harmonic transition-state theory on optB88-vdW//rev-vdW-DF2 gives the reaction Ru(PhEt)* + O* → Ru(cyclo[C(CHCH3)CHCHCHCHCH])* + OH* on Ru(0001) (PhEt: ethylbenzene) (remark: the same calculation in rev-vdW-DF2 missed its lab check on barriers; the barrier may be too low, as DFT didn't follow the whole path) a lg(kf/s⁻¹) at 200 °C, site-normalised, unit coverages of -1.1, a lg(kf/s⁻¹) at 300 °C, site-normalised, unit coverages of 1.4, a lg(kf/s⁻¹) at 400 °C, site-normalised, unit coverages of 3.1 and a log10(k_rev/s⁻¹) at 300 °C, per site at unit coverages of 4.5.